Calculations on ZnPb3O4 [P4mm] (+1% uniaxial strain along [100], other dimensions held) with PBE+D3(BJ) yield a ⟨d_NN⟩ of 2.230 Å, a smallest first-neighbour distance of oxygen of 2.041 Å and a longest O bond length in the first coordination shell of 2.363 Å.
With PET-OMat-S (machine-learned potential), we obtain for Cu2AgBr3 [#119] an arithmetic mean of the Voigt and Reuss shear moduli of 8.27 GPa, a VRH Young's modulus of 23.16 GPa, an elastic stiffness c11 of 51.96 GPa, an elastic stiffness c12 of 25.17 GPa, an elastic stiffness c13 of 36.69 GPa and an elastic stiffness c33 of 48.71 GPa.
Calculations on Ge2BiSb3Te8 [Cm] with AM05 (remark: doubtful: it includes the strain energy of another functional's geometry) yield a formation energy from the elements of 0.0 eV atom⁻¹.
Calculations on stannite Cu2MnSnS4 [I-42m] with DFT-PBE yield a mean atomic volume of 21 Å³/atom.
Calculations on CuGa2O4 (copper(II) gallate) [#227] with revPBE (remark: not the ground state) yield a magnetization M of 0.0 μB/atom.
With DFT-PBE, we obtain for cubic lanthanum aluminium oxide (+0.8% biaxial strain parallel to (001)) an average electron effective mass of 0.56 m_e.
With HSE06@PBE, we obtain for a sheet of PdPtSe2S2 (+2.25% uniaxial strain along a shortest lattice vector) a calculated direct band gap of 2.288 eV.
Calculations on an atomically thin sheet of SnTiF8 with DFT-PBE yield an ionization energy of 10.7 eV.
Calculations on RuCu [C2/m] with DFT-PBEsol yield an electronic DOS in a window of about ±0.2 eV centered on the Fermi energy of 0.801 states/eV per atom and an average electron speed at the Fermi level of 3.403 10⁵ m/s.
Calculations on ZrGeS3Se [#156] with DFT (LDA) yield an electronic DOS in a window of about ±0.2 eV centered on the Fermi energy of 0.121 states/eV per atom.
With DFT-PBE, we obtain for FeMnY2O6 [#187] (remark: not the ground state) an electronic DOS in a window of about ±0.2 eV centered on the Fermi energy of 0.278 states/eV per atom, a spin polarization around the Fermi energy of 40.63 % and a highest spin moment of any atom of 3.248 μ_B.
Calculations on a sheet of CdI2 with DFT-PBEsol yield an a-axis length of 4.218 Å, a ⟨d_NN⟩ of 2.972 Å, a thickness between the outermost atoms of 3.408 Å, a smallest first-neighbour distance of cadmium of 2.972 Å and a longest Cd bond length in the first coordination shell of 2.972 Å.
With rev-vdW-DF2, we obtain for W4PI [#99] a formation energy from the elements of 0.2 eV atom⁻¹.
With DFT-PBEsol, we obtain for CoAg2 [Fm-3m] a mean atomic volume of 17 Å³/atom.
With DFT-PBEsol, we obtain for In4CuNi [#97] (constrained to the AgCuIn4 lattice) a ⟨d_NN⟩ of 2.794 Å and an average distance from the Ni site to its 10 nearest neighbors of 2.818 Å.
Calculations on ilmenite-type lithium metaniobate [#148] (+2.4% biaxial strain in (0001), no Poisson relaxation) with DFT-PBEsol yield a ⟨d_NN⟩ of 1.961 Å, a smallest first-neighbour distance of oxygen of 1.897 Å and a longest O bond length in the first coordination shell of 2.270 Å.
With HSE06@PBE, we obtain for AgSrSeBr [#129] a calculated direct band gap of 1.494 eV.
With PET-MAD-S 1.6+D3(BJ) (machine-learned potential), we obtain for ZnMgO2 [#8] (-3% biaxial strain parallel to (001)) a strain-induced change in total energy of 14.71 meV per atom and a half-trace of the in-plane stress tensor (compression negative) of -6.972 GPa.
Calculations on Sn2CaBaO6 [#123] with SevenNet-0 (machine-learned potential) (remark: without LO-TO splitting) yield a top zone-centre optical mode of 734 cm^-1.
Calculations on ZnPb6Se7 [#166] with MACE-MPA-0 (machine-learned potential) yield a mean atomic volume of 28 Å³/atom.
With DFT (LDA), we obtain for CrLiS2 [#12] (+1.6% biaxial strain parallel to (001)) a magnetization M of 0.0 μB/atom.
Calculations on Zr3C2 [P63/mmc] with DFT-PBEsol yield a formation energy from the elements of -0.8 eV atom⁻¹.
Calculations on VTi3ZrN5 [#107] with DFT-PBE yield an electronic DOS in a window of about ±0.2 eV centered on the Fermi energy of 0.519 states/eV per atom, a spin polarization around the Fermi energy of 12.39 % and a highest spin moment of any atom of 0.562 μ_B.
With rev-vdW-DF2, we obtain for Ti2ZrNb2N5 [#8] a calculated energy gap of 0.0 eV.
Calculations on CsScMo2O8 [P-3m1] (+1% uniaxial strain along [1-100]) with DFT-PBE (remark: doubtful) yield a direction-averaged hole mass m_h (harmonic mean) of 3.573 m_e.
With DFT-PBEsol, we obtain for MgGaScO4 [#160] a calculated direct band gap of 3.278 eV.
Calculations on GaAs (gallium monoarsenide) with MS2 yield a K_0 of 74 GPa. When it is measured, the bulk modulus is 75.5 GPa (zincblende, 300 K).
With DFT-PBEsol, we obtain for NbHfGeO6 [#44] an electronic DOS in a window of about ±0.2 eV centered on the Fermi energy of 0.099 states/eV per atom.
With MACE-MPA-0 (machine-learned potential), we obtain for Zr2NbSiO8 [#115] a lowest Γ-point phonon frequency excluding acoustic modes (imaginary reported as negative) of -178.8 cm^-1.
Calculations on NiCoSi4 [#123] with DFT-PBE yield an electronic DOS in a window of about ±0.2 eV centered on the Fermi energy of 0.202 states/eV per atom.
With rev-vdW-DF2, we obtain for MoSeTe [#187] (+2.25% biaxial strain in (0001), no Poisson relaxation) a strain-induced change in total energy of 12.31 meV per atom and a half-trace of the in-plane stress tensor (compression negative) of 3.763 GPa.
With DFT-PBE, we obtain for Al2CoRh [#123] an a-axis length of 4.144 Å, a lattice parameter c of 2.946 Å, a volumetric mass density of 7.083 g/cc, a ⟨d_NN⟩ of 2.542 Å, a smallest first-neighbour distance of aluminum of 2.542 Å and a longest Al bond length in the first coordination shell of 2.542 Å.